Computed values

Mo/Pd(111) (single adatom) / DFT-PBEsol (remark: functionals disagree on its spin) / minimum adatom–Pd distance at the TS of the lowest-barrier hop: 2.26 Å / height above the topmost atom of the clean surface at the saddle point of the lowest-barrier hop: 1.46 Å / q_Bader at the saddle point of the easiest hop: 0.84 e / Hirshfeld spin moment (absolute value) of the diffusing adatom at the top of the lowest hopping barrier: 0.00 μ_B